{"compound": "amorphous InGaZnO4 (cooled at 3 K/ps)", "system": "Zn atom (bonded to 4 O; 3.76 Å from the defect) at an O vacancy holding one H (charge +1; as H on metal; the missing O was bonded to 1 In, 1 Ga and 2 Zn; nearest metals Ga at 1.9 Å, Zn at 2.1 Å, Zn at 2.5 Å, In at 2.6 Å and Ga at 3.5 Å)", "method": "HSE06 on r2SCAN geometries", "remark": "such values missed their lab check; a learned potential made the glass", "⁶⁷Zn quadrupolar coupling constant C_Q [MHz]": 27.7}